First-principles data

When trigonal C3 Hf4 In2 Sb2 [P-3m1, No. 164] is calculated with r2SCAN+rVV10, the volume is 19 Å³/atom.

We ran r2SCAN meta-GGA on tetragonal Cu1 Ga1 Te4 Zn2 [I-4, No. 82] and found that its volume is 28 Å³/atom.

When orthorhombic Hf3 O7 Sn1 [Pca21, No. 29] is calculated with r2SCAN meta-GGA, the volume is 12 Å³/atom.

When tetragonal As1 Mg1 Rb1 [P4/nmm, No. 129] is calculated with HSE06+D3, the volume is 27 Å³/atom.